Computed values

We ran r2SCAN on Ba2Ag(BO3)2 (C2/m) (300 K) and found that its lattice thermal conductivity within one 100 nm grain (a) is 1.4 W/(m K), its lattice thermal conductivity within one 100 nm grain (b) is 3.3 W/(m K) and its lattice thermal conductivity within one 100 nm grain (c) is 2.1 W/(m K).
When CaMnRuO6 (P312) (600 K) is calculated with r2SCAN+U (remark: metallic, and in good metals electrons carry most of the heat; the lattice part leaves out scattering by electrons, so may be too high), the lattice thermal conductivity within one 100 nm grain (a) is 2.8 W/(m K), the lattice thermal conductivity within one 100 nm grain (b) is 2.8 W/(m K) and the lattice thermal conductivity within one 100 nm grain (c) is 1.4 W/(m K).
We ran r2SCAN+U on Ba7Cr(BO3)6 (P-1) (600 K) and found that its lattice thermal conductivity within one 100 nm grain (a) is 0.76 W/(m K), its lattice thermal conductivity within one 100 nm grain (b) is 0.77 W/(m K) and its lattice thermal conductivity within one 100 nm grain (c) is 0.79 W/(m K).
We ran r2SCAN on MgZnHfO4 (Imma) (at 300 K) and found that its lattice thermal conductivity within one 100 nm grain (a) is 5.6 W/(m K), its lattice thermal conductivity within one 100 nm grain (b) is 7.7 W/(m K) and its lattice thermal conductivity within one 100 nm grain (c) is 4.6 W/(m K).
We ran r2SCAN on Ba3Sc2TeO9 (P63mc) (300 K) and found that its lattice thermal conductivity within one 100 nm grain (a) is 2.1 W/(m K), its lattice thermal conductivity within one 100 nm grain (b) is 2.1 W/(m K) and its lattice thermal conductivity within one 100 nm grain (c) is 1.4 W/(m K).
When Nd2O2(O2) (C2/m) (300 K) is calculated with r2SCAN, the lattice thermal conductivity within one 100 nm grain (a) is 8.0 W/(m K), the lattice thermal conductivity within one 100 nm grain (b) is 7.6 W/(m K) and the lattice thermal conductivity within one 100 nm grain (c) is 5.3 W/(m K).
We ran r2SCAN on CuGaRhO4 (P4122) (600 K) and found that its lattice thermal conductivity within one 100 nm grain (a) is 2.1 W/(m K), its lattice thermal conductivity within one 100 nm grain (b) is 2.1 W/(m K) and its lattice thermal conductivity within one 100 nm grain (c) is 1.9 W/(m K).
When CaSnN2 (R-3m) (300 K) is calculated with r2SCAN, the lattice thermal conductivity within one 100 nm grain (a) is 12 W/(m K), the lattice thermal conductivity within one 100 nm grain (b) is 12 W/(m K) and the lattice thermal conductivity within one 100 nm grain (c) is 6.8 W/(m K).
When Ba4O3F2 (C2/m) (at 300 K) is calculated with r2SCAN, the lattice thermal conductivity within one 100 nm grain (a) is 1.1 W/(m K), the lattice thermal conductivity within one 100 nm grain (b) is 1.8 W/(m K) and the lattice thermal conductivity within one 100 nm grain (c) is 1.1 W/(m K).
We ran r2SCAN+rVV10 on ordered Ba0.5Sr0.5Te (P4/mmm) (600 K) and found that its lattice thermal conductivity within one 100 nm grain (a) is 2.3 W/(m K), its lattice thermal conductivity within one 100 nm grain (b) is 2.3 W/(m K) and its lattice thermal conductivity within one 100 nm grain (c) is 2.0 W/(m K).
We ran r2SCAN+rVV10 on ZrSe2S (P21/m) (at 600 K) and found that its lattice thermal conductivity within one 100 nm grain (a) is 2.0 W/(m K), its lattice thermal conductivity within one 100 nm grain (b) is 4.6 W/(m K) and its lattice thermal conductivity within one 100 nm grain (c) is 0.39 W/(m K).
We ran r2SCAN on Cu2MgO4 (I41/a) (at 300 K) and found that its lattice thermal conductivity within one 100 nm grain (a) is 4.7 W/(m K), its lattice thermal conductivity within one 100 nm grain (b) is 4.7 W/(m K) and its lattice thermal conductivity within one 100 nm grain (c) is 4.5 W/(m K).